DFT results

PBEsol + Boltzmann transport with a constant mean free path predicts that B3C2Nb4 (space group Cmcm, orthorhombic) (r2SCAN-relaxed structure, c < a < b) (remark: the same calculation in r2SCAN missed its lab check; so anisotropic that a polycrystal's value can lie far from the mean) has an apparent carrier density 1/(e·abs(⟨R_H⟩)) at 295 K of 1.30 ×10²² cm⁻³ and a μ_Hall/ℓ (T = 295 K, MFP ℓ in nm) of 2.26 cm²/Vs.
r²SCAN+rVV10 predicts that atomic O adsorbed on bare wurtzite ZnO(10-10) (coverage 0.75 per nm²) (remark: not checked against measurements; a bond of the surface opens) has an adsorbate binding energy E_b (more negative = stronger binding) of -1.81 eV and an adsorption energy using one-half the total energy of free O2 as the zero of 1.02 eV.
r²SCAN+rVV10 gives the reaction Zn* + CH3CN(g) → Zn(CH3CN)* at a top Zn atom (originally bonded to 4 Cl) on δ-ZnCl2(100) (1.82 nm² cell) (remark: not checked against measurements) a reaction energy of the ligand uptake step of -0.49 eV.
ωB97M-V//PBE0-D3(BJ) gives the gas-phase reaction SiCp(NMe2)3 → Si(NMe2)3 + Cp (remark: not checked against measurements) a bond dissociation enthalpy at 298 K of 328.5 kJ/mol, a reaction Gibbs energy, Δ_rG, at T = 298 K and p = 1 bar of 261 kJ/mol, a reaction Gibbs energy, Δ_rG, at T = 500 K and p = 1 bar of 216 kJ/mol and a reaction Gibbs energy, Δ_rG, at T = 700 K and p = 1 bar of 172 kJ/mol.
r²SCAN+rVV10 predicts that an O atom (in Cl2MoO2; bonded to Mo) of reacted MoO2Cl2 (turned into Cl3MoO2 (with Cl from the slab, on Si)) on Cl/Si(100)-(2×1) (1 ML, one Cl per dimer atom) (coverage 0.85 × 10¹⁴ cm⁻²) (remark: other products may be lower) has a bond distance R(O–Mo) of 1.65 Å and a height relative to the topmost heavy atom of the surface before adsorption of 1.5 Å.
rev-vdW-DF2 gives splitting of chemisorbed (CH3)3CN into adsorbed CH3C(CH2)(CH3)N and a hydrogen adatom on Al-terminated Al3Ta(110) (remark: not checked against measurements) a Δ_rE for separately adsorbed species of 0.88 eV.
r²SCAN+rVV10 predicts that the (100) surface of non-polar orthorhombic (Pbcn) Hf0.5Zr0.5O2 (with water at a chemical potential of -1.0 eV from a free molecule's energy at 0 K, lowest termination found) (remark: this method missed its lab check) has a surface energy of 1.06 J/m².
HSE06 (partly with r²SCAN force constants) + T-matrix and Boltzmann transport predicts that F on As's site in cubic BAs (space group F-43m) (charge -1, 1 unpaired electron, F relaxed off the site, no free-carrier scattering, 1e20 defects/cm³) (remark: the same calculation in r2SCAN missed its lab check on dopants that give free carriers; leaves out scattering by the defect's spin or reorientation) has an average phonon-defect scattering rate at 1.5 THz of 1.1 ns⁻¹, an average phonon-defect scattering rate at 2 THz of 3.6 ns⁻¹, an average phonon-defect scattering rate at 3 THz of 28 ns⁻¹, an average phonon-defect scattering rate at 4 THz of 140 ns⁻¹, an average phonon-defect scattering rate at 6 THz of 93 ns⁻¹ and an average phonon-defect scattering rate at 8 THz of 89 ns⁻¹.
PBEsol on HSE06 geometries gives antisite oxygen on the nitrogen sublattice in sinoite (N2OSi2) (q = 0, S = 1/2, approximately C1 symmetry) (remark: this charge is never the stable one) a summed spin population Σρ(N) of 0.22 electrons, a summed spin population Σρ(O) of 0.14 electrons and a summed spin population Σρ(Si) of 0.63 electrons.
r²SCAN+rVV10 gives m-phase HfO2 (P21/c) containing scandium at 3.12% and niobium at 3.12% of all cations (zero stress, one Hf30ScNbO64 special quasirandom structure (SQS)) (remark: not checked against measurements) a total energy relative to the ferroelectric orthorhombic phase (Pca21) of -44.8 meV per formula unit.
HSE06 on r²SCAN geometries gives an O atom (bonded to 2 In and 2 Zn at 1.96 to 2.42 Å) in a-InGaZnO4 (melt-quench model no. 3, without defects) (remark: such values missed their lab check; a learned potential made the glass) a ¹⁷O quadrupolar coupling constant C_Q of 3.27 MHz.
transition-state theory on rev-vdW-DF2//r²SCAN+rVV10 (no better than guessing on published processes) gives the initial uptake of bis(ethylcyclopentadienyl)ruthenium with no inhibitor on TiN(111), with a full layer of O in the places of the next N, and H on one O in three versus methylated amorphous SiO2 (a model of SiOCH), with 2.8 Si-CH3 and 1.4 OH per nm² (under 10 Pa of precursor) (remark: this method missed its lab check on sticking probabilities; first steps on ideal surfaces, not a film's selectivity; one patch of a glass that a learned potential made; the slab may have a lower form; this approach missed its lab check on selectivity; uptake on SiOCH may be too high; uptake on oxidised TiN is rough) a lg of the uptake rate on surface-oxidised TiN relative to that on SiOCH, at 250 °C of 2.3 and a lg of the uptake rate on surface-oxidised TiN relative to that on SiOCH, at 350 °C of 1.3.
HSE06 predicts that a palladium dopant on a hafnium site in monoclinic HfO2 (remark: a charge may not be stable) has a ZPL (e⁻ capture at q = -1) of 3.22 eV, a lattice reorganization energy λ (e⁻ capture, initial q = -1) of 1.98 eV, an average phonon energy for electron capture in charge state -1 of 45 meV, a classical nonradiative multiphonon (NMP) barrier for electron capture in charge state -1 of 0.20 eV, a peak photon energy emitted if electron capture by the -1 charge state is radiative of 1.24 eV and a 300 K emission peak width (FWHM) for capture of a CBM electron by the -1 charge state of 0.84 eV.
ωB97X-D3(BJ) predicts that the reactant complex of the gas-phase ligand exchange AlCl3 + Al(N(CH3)2)3 → Al(N(CH3)2)Cl2 + Al(N(CH3)2)2Cl (singlet) has a ΔS with respect to the free reactants at 298 K and 1 bar of -160.1 J/(mol K), a d(Al–C) of the additional bond between the reactants of 2.54 Å, a Mayer bond order (MBO) of the additional Al–C bond linking the reactants of 0.24, a d(Al–H) of the additional bond between the reactants of 1.94 Å, a Mayer bond order (MBO) of the additional Al–H bond linking the reactants of 0.21 and a Hirshfeld group charge Q of the atoms originating from the first reactant of -0.02 e.
r²SCAN on HSE06 geometries predicts that C on O's site in beta-Ga2O3 (space group C2/m) (charge +1, spin 1/2, on the O site with 3 Ga at a mean 1.87 Å, about Cs symmetry, nucleus: C with 1 O at 1.45 Å and 3 Ga at 1.97 to 2.27 Å, part of the defect and with the most spin) (remark: this charge is never the stable one) has a net unpaired spin inside the atomic Voronoi polyhedron of 0.599 electrons.
ωB97M-V//ωB97X-D3(BJ) gives the gas-phase dissociation InMe(SMe)⁻ → In(SMe) + CH3⁻ (remark: not checked against measurements) a dissociation energy (T = 0 K) of 2.71 eV.